Formula; Case; Theory; Remark; Core-level Al 2p binding-energy shift (relative to the mean line inside the amorphous Al2O3 without the defect) [eV]
a-Al2O3 on a-InGaZn4O7; "Al atom (bonded to 5 O at 1.75 to 2.08 Å; bonded to the added O; 2.1 Å into the amorphous Al2O3 from the interface) at interstitial O (charge -2; 0.3 Å into the amorphous Al2O3 from the interface) in a stack"; r2SCAN ΔSCF on HSE06 geometries; "atoms' shifts narrowly missed their lab check; one small model of the interface; includes a wider rearrangement of the stack; atoms move off their sites; the frozen core made Al's shifts 12% off in test molecules"; -0.56